Simulation summary

1. amorphous Si57Y27Zr16 oxide: r2SCAN+rVV10 (remark: a learned potential made the glass) harmonic specific heat at 100 K 0.220 J/(g K), harmonic specific heat at 150 K 0.338 J/(g K), harmonic specific heat at 200 K 0.431 J/(g K), harmonic specific heat at 250 K 0.504 J/(g K), harmonic specific heat at room temperature 0.563 J/(g K), harmonic specific heat at 400 K 0.648 J/(g K)
2. amorphous C46Si46H8 at 2.660 g/cm³: r2SCAN+rVV10 (remark: a learned potential made the glass) harmonic specific heat at 100 K 0.163 J/(g K), harmonic specific heat at 150 K 0.338 J/(g K), harmonic specific heat at 200 K 0.507 J/(g K), harmonic specific heat at 250 K 0.653 J/(g K), harmonic specific heat at room temperature 0.774 J/(g K), harmonic specific heat at 400 K 0.945 J/(g K)
3. amorphous Sb39Ge28Se33: r2SCAN+rVV10 (remark: a learned potential made the glass) harmonic specific heat at 100 K 0.198 J/(g K), harmonic specific heat at 150 K 0.229 J/(g K), harmonic specific heat at 200 K 0.244 J/(g K), harmonic specific heat at 250 K 0.251 J/(g K), harmonic specific heat at room temperature 0.255 J/(g K), harmonic specific heat at 400 K 0.260 J/(g K)
4. amorphous tin aluminum indium zinc oxide (Sn₀.₇₉Al₀.₀₇In₀.₀₇Zn₀.₀₇O₁.₈₆): r2SCAN+rVV10 (remark: a learned potential made the glass) harmonic specific heat at 100 K 0.159 J/(g K), harmonic specific heat at 150 K 0.240 J/(g K), harmonic specific heat at 200 K 0.304 J/(g K), harmonic specific heat at 250 K 0.352 J/(g K), harmonic specific heat at room temperature 0.388 J/(g K), harmonic specific heat at 400 K 0.433 J/(g K)
5. amorphous ZTO (Zn:Sn = 54:46): r2SCAN+rVV10 (remark: a learned potential made the glass) harmonic specific heat at 500 K 0.490 J/(g K), harmonic specific heat at 600 K 0.504 J/(g K)
6. amorphous Co-Y-Al-B (19 at.% Y, 7 at.% Al and 6 at.% B, balance Co): r²SCAN (remark: a learned potential made the glass) harmonic specific heat at 500 K 0.405 J/(g K), harmonic specific heat at 600 K 0.409 J/(g K)
7. amorphous hafnium lanthanum oxide (La/(Hf+La) = 0.4): r2SCAN+rVV10 (remark: a learned potential made the glass) harmonic specific heat at 500 K 0.333 J/(g K), harmonic specific heat at 600 K 0.342 J/(g K)
8. amorphous silicon lanthanum aluminum oxide (La/(Si+La+Al) = 0.36, Al/(Si+La+Al) = 0.13): r2SCAN+rVV10 (remark: a learned potential made the glass) harmonic specific heat at 500 K 0.599 J/(g K), harmonic specific heat at 600 K 0.629 J/(g K)
9. amorphous tantalum zirconium silicon oxide (Zr/(Ta+Zr+Si) = 0.21, Si/(Ta+Zr+Si) = 0.05): r2SCAN+rVV10 (remark: a learned potential made the glass) harmonic specific heat at 500 K 0.382 J/(g K), harmonic specific heat at 600 K 0.397 J/(g K)
10. amorphous S-Sb (19 at.% Sb, balance S): r2SCAN+rVV10 (remark: a learned potential made the glass) harmonic specific heat at 100 K 0.289 J/(g K), harmonic specific heat at 150 K 0.364 J/(g K), harmonic specific heat at 200 K 0.409 J/(g K), harmonic specific heat at 250 K 0.438 J/(g K), harmonic specific heat at room temperature 0.456 J/(g K), harmonic specific heat at 400 K 0.477 J/(g K)
11. amorphous boron aluminum phosphorus silicon oxide (Al/(B+Al+P+Si) = 0.29, P/(B+Al+P+Si) = 0.14, Si/(B+Al+P+Si) = 0.09): r2SCAN+rVV10 (remark: a learned potential made the glass) harmonic specific heat at 500 K 1.08 J/(g K), harmonic specific heat at 600 K 1.16 J/(g K)
12. amorphous Si₀.₂₈₉C₀.₃₇₃N₀.₃₃₇:H (17 at.% H, 2.138 g/cc): r2SCAN+rVV10 (remark: a learned potential made the glass) harmonic specific heat at 100 K 0.214 J/(g K), harmonic specific heat at 150 K 0.388 J/(g K), harmonic specific heat at 200 K 0.552 J/(g K), harmonic specific heat at 250 K 0.699 J/(g K), harmonic specific heat at room temperature 0.828 J/(g K), harmonic specific heat at 400 K 1.03 J/(g K)
13. amorphous silicon aluminum boron oxide (Si₀.₈₁Al₀.₁₃B₀.₀₆O₁.₉₀₅): r2SCAN+rVV10 (remark: a learned potential made the glass) harmonic specific heat at 500 K 0.984 J/(g K), harmonic specific heat at 600 K 1.05 J/(g K)
14. amorphous W-B (38 at.% B, balance W): r²SCAN (remark: a learned potential made the glass) harmonic specific heat at 500 K 0.194 J/(g K), harmonic specific heat at 600 K 0.198 J/(g K)
15. amorphous Fe-P (16 at.% P, balance Fe): r²SCAN (remark: a learned potential made the glass) harmonic specific heat at 500 K 0.463 J/(g K), harmonic specific heat at 600 K 0.469 J/(g K)
16. amorphous titanium niobium lanthanum oxide (Nb/(Ti+Nb+La) = 0.32, La/(Ti+Nb+La) = 0.18): r2SCAN+rVV10 (remark: a learned potential made the glass) harmonic specific heat at 100 K 0.206 J/(g K), harmonic specific heat at 150 K 0.315 J/(g K), harmonic specific heat at 200 K 0.399 J/(g K), harmonic specific heat at 250 K 0.463 J/(g K), harmonic specific heat at room temperature 0.509 J/(g K), harmonic specific heat at 400 K 0.570 J/(g K)
17. amorphous silicon calcium oxide (Ca/(Si+Ca) = 0.31): r2SCAN+rVV10 (remark: a learned potential made the glass) harmonic specific heat at 100 K 0.287 J/(g K), harmonic specific heat at 150 K 0.438 J/(g K), harmonic specific heat at 200 K 0.558 J/(g K), harmonic specific heat at 250 K 0.655 J/(g K), harmonic specific heat at room temperature 0.734 J/(g K), harmonic specific heat at 400 K 0.850 J/(g K)
18. amorphous As21In17Se53Te9: r2SCAN+rVV10 (remark: a learned potential made the glass) harmonic specific heat at 100 K 0.208 J/(g K), harmonic specific heat at 150 K 0.242 J/(g K), harmonic specific heat at 200 K 0.258 J/(g K), harmonic specific heat at 250 K 0.266 J/(g K), harmonic specific heat at room temperature 0.270 J/(g K), harmonic specific heat at 400 K 0.275 J/(g K)
19. amorphous Te-Ge-S (36 at.% Ge and 25 at.% S, balance Te): r2SCAN+rVV10 (remark: a learned potential made the glass) harmonic specific heat at 500 K 0.290 J/(g K), harmonic specific heat at 600 K 0.292 J/(g K)
20. amorphous Co-Hf-Si (15 at.% Hf and 15 at.% Si, balance Co): r²SCAN (remark: a learned potential made the glass) harmonic specific heat at 500 K 0.334 J/(g K), harmonic specific heat at 600 K 0.337 J/(g K)
21. amorphous Fe-Co-B-Al (31 at.% Co, 20 at.% B and 10 at.% Al, balance Fe): r²SCAN (remark: a learned potential made the glass) harmonic specific heat at 500 K 0.524 J/(g K), harmonic specific heat at 600 K 0.534 J/(g K)
22. amorphous Te-Sb-As (38 at.% Sb and 20 at.% As, balance Te): r2SCAN+rVV10 (remark: a learned potential made the glass) harmonic specific heat at 100 K 0.177 J/(g K), harmonic specific heat at 150 K 0.197 J/(g K), harmonic specific heat at 200 K 0.205 J/(g K), harmonic specific heat at 250 K 0.209 J/(g K), harmonic specific heat at room temperature 0.211 J/(g K), harmonic specific heat at 400 K 0.214 J/(g K)
23. amorphous BC₃ (3.028 g/cc): r2SCAN+rVV10 (remark: a learned potential made the glass; the glass is under strong stress) harmonic specific heat at 100 K 0.0792 J/(g K), harmonic specific heat at 150 K 0.214 J/(g K), harmonic specific heat at 200 K 0.389 J/(g K), harmonic specific heat at 250 K 0.578 J/(g K), harmonic specific heat at room temperature 0.764 J/(g K), harmonic specific heat at 400 K 1.09 J/(g K)
24. amorphous Hf oxynitride with 49% N: r2SCAN+rVV10 (remark: a learned potential made the glass) harmonic specific heat at 100 K 0.108 J/(g K), harmonic specific heat at 150 K 0.155 J/(g K), harmonic specific heat at 200 K 0.192 J/(g K), harmonic specific heat at 250 K 0.221 J/(g K), harmonic specific heat at room temperature 0.243 J/(g K), harmonic specific heat at 400 K 0.270 J/(g K)